Simulation summary

r2SCAN meta-GGA predicts that monoclinic NbTi4Zn (C2/m) has a calculated band gap E_g of 0.00 eV.
r2SCAN+rVV10 gives Tl2PbHfCl8 (P2/m) a calculated band gap E_g of 3.06 eV.
HSE06 hybrid DFT gives triclinic C18H20N2Se2 (P-1) a calculated band gap E_g of 3.06 eV.
HSE06 hybrid DFT predicts that tetragonal CdCs2F4 (I4/mmm) has a calculated band gap E_g of 6.12 eV.